DFT results

| crystal | space group | theory | result |
|---|---|---|---|
| cubic Cu3TiTe4 | P-43m, no. 215 | r2SCAN+rVV10 | σ_abs/V for a small spherical nanoparticle in water at λ = 400–700 nm 12 μm²/μm³; σ_abs/V for a small spherical nanoparticle in water at λ = 700–1350 nm 3.9 μm²/μm³ |
| monoclinic Cs2LiPa2Se6 | C2/m, no. 12 | r2SCAN+rVV10 | average Bader volume per Cs atom 38.5 Å^3; average Bader volume per Li atom 4.4 Å^3; average Bader volume per Pa atom 20.5 Å^3; average Bader volume per Se atom 39.1 Å^3 |